[LAK on r2SCAN geometries] amorphous gallium zinc oxide with an atomic Ga:Zn ratio of 2:1, Ga atom (bonded to 4 O at 1.80 to 1.90 Å) (the lower in coupling of 2 such), defect-free, quenched sample 6 (remark: such values missed their lab check; a learned potential made the glass): nuclear quadrupole coupling constant C_Q of ⁷¹Ga = -23.8 MHz
[HSE06 on r2SCAN geometries] amorphous InGaZnO_x (In/Ga/Zn molar ratio 1/4/1), Ga atom (bonded to 4 O; 3.56 Å from the defect) at an O vacancy holding one H (charge -1; as H on metal; the missing O was bonded to 3 Ga; nearest metals Ga at 1.7 Å, Ga at 1.7 Å, Ga at 1.7 Å, Ga at 3.5 Å and Ga at 3.7 Å) (remark: such values missed their lab check; a learned potential made the glass; metals trap two of the electrons, and in HSE06 such forms are almost never as stable as charge +1): nuclear quadrupole coupling constant C_Q of ⁷¹Ga = -17.1 MHz
[r2SCAN with semicore states] amorphous gallium zinc oxide with an atomic Ga:Zn ratio of 1:1, Ga atom (bonded to 4 O at 1.83 to 1.90 Å), defect-free, quenched sample 5 (remark: such values missed their lab check; a learned potential made the glass): nuclear quadrupole coupling constant C_Q of ⁷¹Ga = -8.3 MHz
[LAK on r2SCAN geometries] amorphous indium gallium oxide with an atomic In:Ga ratio of 1:1, Ga atom (neighbours O at 1.81, 1.82 and 1.87 Å; H at 1.67 Å; nearest metal Ga at 3.01 Å; 1.67 Å from the defect) at interstitial H (charge -1; as H on metal; nearest metals Ga at 1.7 Å, In at 1.8 Å, Ga at 2.7 Å, In at 3.1 Å and Ga at 3.3 Å) (remark: such values missed their lab check; a learned potential made the glass; usually not the lowest form at this charge; includes a lasting rearrangement of the glass): nuclear quadrupole coupling constant C_Q of ⁷¹Ga = 29.6 MHz, quadrupolar asymmetry parameter ηQ = 0.78
[r2SCAN with semicore states] amorphous InGaZnO4 quenched at 3 K/ps, Ga atom (bonded to 4 O at 1.82 to 1.86 Å) (the highest in coupling of 3 such), defect-free, quenched sample 6 (remark: such values missed their lab check; a learned potential made the glass; the sign means little, as η is near 1): nuclear quadrupole coupling constant C_Q of ⁷¹Ga = 7.9 MHz
[DFT (r2SCAN)] amorphous In-Ga oxide (In:Ga = 1:5), Ga atom (bonded to 4 O; 2.70 Å from the defect) at an O vacancy (charge 0; the missing O was bonded to 1 In and 2 Ga; nearest metals Ga at 1.4 Å, In at 2.0 Å, Ga at 2.7 Å, Ga at 2.9 Å and Ga at 3.3 Å) (remark: such values missed their lab check; a learned potential made the glass): nuclear quadrupole coupling constant C_Q of ⁷¹Ga = 19.1 MHz, quadrupolar asymmetry parameter ηQ = 0.33
[HSE06 on r2SCAN geometries] a-Ga2O3, Ga atom (bonded to 4 O; 3.85 Å from the defect) at an O vacancy (charge +2; the missing O was bonded to 3 Ga; nearest metals Ga at 2.1 Å, Ga at 2.2 Å, Ga at 3.0 Å, Ga at 3.1 Å and Ga at 3.3 Å) (remark: such values missed their lab check; a learned potential made the glass): nuclear quadrupole coupling constant C_Q of ⁷¹Ga = -22.1 MHz
[DFT (r2SCAN)] amorphous In-Ga-Zn oxide (In:Ga:Zn = 2:3:1), Ga atom (bonded to 4 O; 2.80 Å from the defect) at interstitial H (charge -1; as H on metal; nearest metals Ga at 1.7 Å, In at 2.2 Å, Ga at 2.8 Å, Zn at 2.9 Å and In at 3.0 Å) (remark: such values missed their lab check; a learned potential made the glass; usually not the lowest form at this charge; includes a lasting rearrangement of the glass): nuclear quadrupole coupling constant C_Q of ⁷¹Ga = 12.9 MHz, quadrupolar asymmetry parameter ηQ = 0.89
[LAK on r2SCAN geometries] amorphous gallium zinc oxide with an atomic Ga:Zn ratio of 5:1, Ga atom (bonded to 4 O; 2.71 Å from the defect) at an O vacancy (charge +2; the missing O was bonded to 3 Ga; nearest metals Ga at 1.7 Å, Ga at 2.4 Å, Ga at 2.7 Å, Ga at 2.9 Å and Ga at 3.2 Å) (remark: such values missed their lab check; a learned potential made the glass): nuclear quadrupole coupling constant C_Q of ⁷¹Ga = 18.7 MHz
[r2SCAN with semicore states] amorphous In-Ga oxide (In:Ga = 3:1), Ga atom (bonded to 4 O at 1.80 to 1.89 Å), defect-free, quenched sample 5 (remark: such values missed their lab check; a learned potential made the glass): nuclear quadrupole coupling constant C_Q of ⁷¹Ga = 23.1 MHz
[LAK on r2SCAN geometries] amorphous InGaZnO_x (In/Ga/Zn molar ratio 1/2/1), Ga atom (bonded to 4 O; 2.77 Å from the defect) at interstitial H (charge +1; as a hydroxyl; nearest metals Zn at 2.2 Å, Zn at 2.6 Å, Ga at 2.7 Å, Ga at 2.8 Å and In at 2.9 Å) (remark: such values missed their lab check; a learned potential made the glass): nuclear quadrupole coupling constant C_Q of ⁷¹Ga = 25.6 MHz
[r2SCAN with semicore states] amorphous indium gallium oxide with an atomic In:Ga ratio of 1:2, Ga atom (bonded to 4 O at 1.79 to 1.92 Å), defect-free, quenched sample 7 (remark: such values missed their lab check; a learned potential made the glass): nuclear quadrupole coupling constant C_Q of ⁷¹Ga = 33.0 MHz
[HSE06 on r2SCAN geometries] amorphous InGaZnO_x (In/Ga/Zn molar ratio 3/2/1), Ga atom (bonded to 4 O; 3.89 Å from the defect) at interstitial H (charge -1; as H on metal; nearest metals In at 1.8 Å, In at 2.2 Å, Ga at 3.0 Å, Zn at 3.6 Å and In at 3.7 Å) (remark: such values missed their lab check; a learned potential made the glass; usually not the lowest form at this charge; includes a lasting rearrangement of the glass): nuclear quadrupole coupling constant C_Q of ⁷¹Ga = 24.4 MHz
[LAK on r2SCAN geometries] amorphous gallium zinc oxide with an atomic Ga:Zn ratio of 1:2, Ga atom (bonded to 5 O at 1.86 to 2.05 Å), defect-free, quenched sample 5 (remark: such values missed their lab check; a learned potential made the glass): nuclear quadrupole coupling constant C_Q of ⁷¹Ga = 13.4 MHz
[HSE06 on r2SCAN geometries] amorphous InGaZnO_x (In/Ga/Zn molar ratio 1/1/2), Ga atom (bonded to 5 O; 3.32 Å from the defect) at an O vacancy (charge +2; the missing O was bonded to 4 In; nearest metals In at 2.3 Å, In at 2.4 Å, In at 2.4 Å, Zn at 2.8 Å and In at 3.3 Å) (remark: such values missed their lab check; a learned potential made the glass; includes a lasting rearrangement of the glass): nuclear quadrupole coupling constant C_Q of ⁷¹Ga = 17.0 MHz